First-principles data

transition-state theory on r2SCAN+rVV10 with PBEsol's prefactor gives a single Rh adatom on Rh(111) with a 3:1 Rh:Ta mixed surface layer (remark: not checked against measurements; the program warned about an electronic state; the slab's magnetism may be an artefact; the added element's arrangement is assumed) a rate constant k_hop(25 °C) per path, easiest direction of 210 s⁻¹, a rate constant k_hop(100 °C) per path, easiest direction of 22000 s⁻¹, a rate constant k_hop(250 °C) per path, easiest direction of 4.3e+06 s⁻¹ and a rate constant k_hop(400 °C) per path, easiest direction of 8.1e+07 s⁻¹.

transition-state theory on RPBE with PBEsol's prefactor predicts that a single adatom of Cu on Ru(0001) with one quarter of its top-layer sites taken by Co (remark: not checked against measurements; the added element's arrangement is assumed; only a scale, as the barrier is under 3 kT) has a rate constant k_hop(250 °C) per path, easiest direction of 1.9e+11 s⁻¹ and a rate constant k_hop(400 °C) per path, easiest direction of 3.3e+11 s⁻¹.

transition-state theory on RPBE with r2SCAN+rVV10's prefactor gives a single Mo adatom on one layer of pseudomorphic Pd on Cu(100) (remark: not checked against measurements; a lower route may have been missed; the adatom is metastable, as it's lower once it enters or rearranges the surface; the adatom is partly embedded, or the surface buckles under it; probably depends on the cell's size; functionals disagree on its spin; the added element's arrangement is assumed) a rate constant k_hop(25 °C) per path, easiest direction of 2200 s⁻¹, a rate constant k_hop(100 °C) per path, easiest direction of 160000 s⁻¹, a rate constant k_hop(250 °C) per path, easiest direction of 2.1e+07 s⁻¹ and a rate constant k_hop(400 °C) per path, easiest direction of 3.1e+08 s⁻¹.

transition-state theory on rev-vdW-DF2 with r2SCAN+rVV10's prefactor gives atomic Fe on single-layer graphene (isolated adatom) (remark: the same calculation in r2SCAN+rVV10 missed its lab check on barriers; assumes that the spin changes freely along the path; functionals disagree on its spin) a rate constant k_hop(25 °C) per path, easiest direction of 240000 s⁻¹, a rate constant k_hop(100 °C) per path, easiest direction of 5.9e+06 s⁻¹, a rate constant k_hop(250 °C) per path, easiest direction of 2.3e+08 s⁻¹ and a rate constant k_hop(400 °C) per path, easiest direction of 1.8e+09 s⁻¹.

transition-state theory on r2SCAN+rVV10 predicts that one adsorbed Au atom on an Ta(110) substrate (remark: this method missed its lab check on barriers) has a rate constant k_hop(25 °C) per path, easiest direction of 79000 s⁻¹, a rate constant k_hop(100 °C) per path, easiest direction of 2e+06 s⁻¹, a rate constant k_hop(250 °C) per path, easiest direction of 8.1e+07 s⁻¹ and a rate constant k_hop(400 °C) per path, easiest direction of 6.3e+08 s⁻¹.

transition-state theory on PBEsol with r2SCAN+rVV10's prefactor gives one adsorbed S atom on an Mo(110) substrate (remark: the same calculation in r2SCAN+rVV10 missed its lab check on barriers) a rate constant k_hop(25 °C) per path, easiest direction of 4.8 s⁻¹, a rate constant k_hop(100 °C) per path, easiest direction of 1000 s⁻¹, a rate constant k_hop(250 °C) per path, easiest direction of 480000 s⁻¹ and a rate constant k_hop(400 °C) per path, easiest direction of 1.4e+07 s⁻¹.

transition-state theory on rev-vdW-DF2 gives a single Au adatom on bare θ-TaN(0001), ending in Ta (remark: the same calculation in r2SCAN+rVV10 missed its lab check on barriers) a rate constant k_hop(25 °C) per path, easiest direction of 1.9e+07 s⁻¹, a rate constant k_hop(100 °C) per path, easiest direction of 1.8e+08 s⁻¹, a rate constant k_hop(250 °C) per path, easiest direction of 2.4e+09 s⁻¹ and a rate constant k_hop(400 °C) per path, easiest direction of 9.9e+09 s⁻¹.

transition-state theory on RPBE with rev-vdW-DF2's prefactor predicts that a lone chlorine adatom on otherwise adsorbate-free β-Mo2N(001) (remark: the same calculation in r2SCAN+rVV10 missed its lab check on barriers; only a scale, as the barrier is under 3 kT) has a rate constant k_hop(100 °C) per path, easiest direction of 1.6e+11 s⁻¹, a rate constant k_hop(250 °C) per path, easiest direction of 3.2e+11 s⁻¹ and a rate constant k_hop(400 °C) per path, easiest direction of 4.7e+11 s⁻¹.

transition-state theory on RPBE gives a Co adatom on S-covered Co(0001) (θ = 0.25 ML) (remark: not checked against measurements; the added element's arrangement is assumed) a rate constant k_hop(25 °C) per path, easiest direction of 1600 s⁻¹, a rate constant k_hop(100 °C) per path, easiest direction of 130000 s⁻¹, a rate constant k_hop(250 °C) per path, easiest direction of 2.1e+07 s⁻¹ and a rate constant k_hop(400 °C) per path, easiest direction of 3.5e+08 s⁻¹.

transition-state theory on r2SCAN+rVV10 predicts that a lone Ir atom adsorbed on W(110) with both in-plane lattice constants expanded by 1.5% (remark: not checked against measurements) has a rate constant k_hop(25 °C) per path, easiest direction of 0.00071 s⁻¹, a rate constant k_hop(100 °C) per path, easiest direction of 0.76 s⁻¹, a rate constant k_hop(250 °C) per path, easiest direction of 2200 s⁻¹ and a rate constant k_hop(400 °C) per path, easiest direction of 180000 s⁻¹.

transition-state theory on PBEsol predicts that a single Pt adatom on a pseudomorphic Ag monolayer on Pt(111) (remark: not checked against measurements; the added element's arrangement is assumed) has a rate constant k_hop(25 °C) per path, easiest direction of 4.7e+10 s⁻¹.

transition-state theory on PBEsol with r2SCAN+rVV10's prefactor gives one adsorbed Au atom on an Al(111) substrate (remark: the same calculation in r2SCAN+rVV10 missed its lab check on barriers) a rate constant k_hop(25 °C) per path, easiest direction of 2.8e+10 s⁻¹ and a rate constant k_hop(100 °C) per path, easiest direction of 6.1e+10 s⁻¹.

transition-state theory on RPBE with r2SCAN+rVV10's prefactor gives one adsorbed H atom on an Ag(111) substrate (remark: the same calculation in r2SCAN+rVV10 missed its lab check on barriers) a rate constant k_hop(25 °C) per path, easiest direction of 2.4e+11 s⁻¹ and a rate constant k_hop(100 °C) per path, easiest direction of 5.2e+11 s⁻¹.

transition-state theory on HSE06//r2SCAN+rVV10 with r2SCAN+rVV10's prefactor predicts that an isolated Ta atom on bare Si(100) with tilted surface dimers in p(2×2) order (remark: the same calculation in r2SCAN+rVV10 missed its lab check on barriers) has a rate constant k_hop(25 °C) per path, easiest direction of 4e-23 s⁻¹, a rate constant k_hop(100 °C) per path, easiest direction of 4.5e-16 s⁻¹, a rate constant k_hop(250 °C) per path, easiest direction of 5e-08 s⁻¹ and a rate constant k_hop(400 °C) per path, easiest direction of 0.0014 s⁻¹.

transition-state theory on HSE06//r2SCAN+rVV10 with r2SCAN+rVV10's prefactor predicts that a lone Co adatom on an octahedrally coordinated (1T) HfS2 monolayer (remark: the same calculation in r2SCAN+rVV10 missed its lab check on barriers; the program warned about an electronic state; may depend on the cell and k-mesh; assumes that the spin changes freely along the path) has a rate constant k_hop(25 °C) per path, easiest direction of 120000 s⁻¹, a rate constant k_hop(100 °C) per path, easiest direction of 4.2e+06 s⁻¹, a rate constant k_hop(250 °C) per path, easiest direction of 2.4e+08 s⁻¹ and a rate constant k_hop(400 °C) per path, easiest direction of 2.2e+09 s⁻¹.

transition-state theory on PBEsol predicts that a single Ti adatom on Ti(0001) at −1.5% biaxial strain (remark: not checked against measurements; only a scale, as the barrier is under 3 kT) has a rate constant k_hop(100 °C) per path, easiest direction of 3.8e+10 s⁻¹, a rate constant k_hop(250 °C) per path, easiest direction of 9.1e+10 s⁻¹ and a rate constant k_hop(400 °C) per path, easiest direction of 1.5e+11 s⁻¹.

transition-state theory on rev-vdW-DF2 with r2SCAN+rVV10's prefactor gives a single Pt_ad on TiN(111) + 1 ML O (adlayer at the next N lattice positions) (remark: the same calculation in r2SCAN+rVV10 missed its lab check on barriers; the adatom is metastable, as it's lower once it enters or rearranges the surface; an idealized termination) a rate constant k_hop(25 °C) per path, easiest direction of 2.5e+08 s⁻¹, a rate constant k_hop(100 °C) per path, easiest direction of 2.1e+09 s⁻¹, a rate constant k_hop(250 °C) per path, easiest direction of 2.3e+10 s⁻¹ and a rate constant k_hop(400 °C) per path, easiest direction of 8.8e+10 s⁻¹.

transition-state theory on PBEsol with r2SCAN+rVV10's prefactor predicts that a single Cu adatom on Ir(111) under 3% of biaxial tension (remark: not checked against measurements; only a scale, as the barrier is under 3 kT) has a rate constant k_hop(400 °C) per path, easiest direction of 1.3e+11 s⁻¹.

transition-state theory on RPBE with r2SCAN+rVV10's prefactor gives one adsorbed Co atom on an Au(111) substrate (remark: the same calculation in r2SCAN+rVV10 missed its lab check on barriers; only a scale, as the barrier is under 3 kT) a rate constant k_hop(100 °C) per path, easiest direction of 2.4e+11 s⁻¹, a rate constant k_hop(250 °C) per path, easiest direction of 4.8e+11 s⁻¹ and a rate constant k_hop(400 °C) per path, easiest direction of 7.2e+11 s⁻¹.

transition-state theory on RPBE gives one adsorbed Ru atom on an Ni(100) substrate (remark: the same calculation in r2SCAN+rVV10 missed its lab check on barriers) a rate constant k_hop(25 °C) per path, easiest direction of 0.014 s⁻¹, a rate constant k_hop(100 °C) per path, easiest direction of 10 s⁻¹, a rate constant k_hop(250 °C) per path, easiest direction of 20000 s⁻¹ and a rate constant k_hop(400 °C) per path, easiest direction of 1.3e+06 s⁻¹.